Simulation summary

Within SevenNet-0 (machine-learned potential), Ba5SrS4O2 [C2/m] is found to have a formation enthalpy of -2.20 eV atom⁻¹. A neutral v_{P} center (site 4 of 4) in ordered In₀.₂Al₀.₈P₀.₈Sb₀.₂ [R3m] (40-atom cell) was studied in DFT (PBEsol) (remark: doubtful: the moment doesn't fit the electron count, so bands are partly filled on this k-mesh), where its total spin magnetic moment of the cell equals 0.555 μB and its maximum local spin moment equals 0.053 μB.